niobium monoxide [P6̄m2]
functional: HSE06
calculated band gap: 0.00 eV
experimental value: NbO (NaCl type, Pm-3m): band gap 0 eV (a metal, no gap)

Li2Mg [Cmcm]
functional: PBEsol
wavenumber of the lowest-lying optical phonon at the Brillouin zone centre (negative if imaginary): 58.69 1/cm

Sr₄SnTe₅ [I4/mmm], uniaxial strain ∥ [001]: -0.75%
functional: r2SCAN
remark: without LO-TO splitting
highest-frequency Γ mode without LO–TO splitting: 146 1/cm

Li₂MgSnSe₃S [P1]
functional: PBEsol
formation enthalpy: -0.95 eV per atom